1. rutile vanadium(IV) oxide (space group P4₂/mnm), (0 0 1)-oriented surface, 5.7 Å film: PBE average nearest-neighbor distance 1.780 angstrom, film thickness (nucleus to nucleus) 4.499 angstrom, min. internuclear distance 1.746 angstrom
2. S6 Sn2 V1 (space group C2/m), 2D slab, 2 layers: PBE+D3(BJ) (remark: doubtful: the cells may differ in a second way, such as a distortion that only some of them made, so their differences needn't come from the stated change) average nearest-neighbor distance 2.453 angstrom
3. Co1 P1 W1 (space group Pnma), (1 0 0)-oriented surface, 5.8 Å film: PBE average nearest-neighbor distance 2.302 angstrom, film thickness (nucleus to nucleus) 5.563 angstrom, min. internuclear distance 2.186 angstrom
4. ordered Ge₀.₅Si₀.₅O₂ (space group P2₁), (1 0 0)-oriented surface, 13.2 Å film: PBE average nearest-neighbor distance 1.645 angstrom, film thickness (nucleus to nucleus) 10.83 angstrom, min. internuclear distance 1.545 angstrom
5. alpha-quartz germanium(IV) oxide (space group P3₂21), (0001)-oriented surface, 9.6 Å film: PBE average nearest-neighbor distance 1.757 angstrom, film thickness (nucleus to nucleus) 7.153 angstrom, min. internuclear distance 1.748 angstrom
6. C1 Mo1 N1 Ta1 (space group P6̄m2), (112̄0)-oriented surface, 10.8 Å film: PBEsol average nearest-neighbor distance 2.044 angstrom, film thickness (nucleus to nucleus) 9.810 angstrom, min. internuclear distance 1.995 angstrom
7. trigermanium tetranitride, thin film exposing the (0001) face, about 8 Å thick, with Sb for the outermost N: PBE average nearest-neighbor distance 1.928 angstrom, out-of-plane distance between the outermost atoms 9.018 angstrom, d_NN between a substituted site and the rest of the film 3.049 angstrom
8. C3 Nb2 Ti1 (space group Immm), (0 1 0)-oriented surface, 8.9 Å film: PBE average nearest-neighbor distance 2.130 angstrom, film thickness (nucleus to nucleus) 6.740 angstrom, min. internuclear distance 2.042 angstrom
9. wurtzite indium monoantimonide, (101̄0)-oriented surface, 8.0 Å film: PBEsol average nearest-neighbor distance 2.791 angstrom, film thickness (nucleus to nucleus) 5.962 angstrom, min. internuclear distance 2.757 angstrom
10. Ni2 Sb2 Sr1 Ti1 (space group R3m), (112̄0)-oriented surface, 8.6 Å film: PBE average nearest-neighbor distance 2.513 angstrom, film thickness (nucleus to nucleus) 7.088 angstrom, min. internuclear distance 2.236 angstrom
11. diantimony tritelluride (space group R3̄m), 2D slab, 1 layer: PBE+D3(BJ) average nearest-neighbor distance 3.016 angstrom, out-of-plane distance between the outermost atoms 7.395 angstrom, unit cell dimension a 4.226 angstrom
12. F4 Fe1 Ni1 (space group Cmmm), (0 1 0)-oriented surface, 6.7 Å film: PBEsol average nearest-neighbor distance 2.008 angstrom, film thickness (nucleus to nucleus) 6.183 angstrom, min. internuclear distance 1.979 angstrom
13. greenockite (cadmium monosulfide), (112̄0)-oriented surface, 10.3 Å film: PBEsol average nearest-neighbor distance 2.484 angstrom, film thickness (nucleus to nucleus) 8.553 angstrom, min. internuclear distance 2.438 angstrom
14. ordered NbAs₀.₅P₀.₅ (space group Imm2), (0 1 0)-oriented surface, 3.4 Å film: PBEsol average nearest-neighbor distance 2.430 angstrom, film thickness (nucleus to nucleus) 4.778 angstrom, min. internuclear distance 2.393 angstrom
15. Bi2 Ge1 Te4 (space group R3m), 2D slab, 1 layer: rev-vdW-DF2 average nearest-neighbor distance 3.029 angstrom, out-of-plane distance between the outermost atoms 11.30 angstrom, unit cell dimension a 4.309 angstrom
16. Mo1 N2 Ta1 (space group P3̄m1), (101̄0)-oriented surface, 5.0 Å film: PBE average nearest-neighbor distance 2.121 angstrom, film thickness (nucleus to nucleus) 3.775 angstrom, min. internuclear distance 2.108 angstrom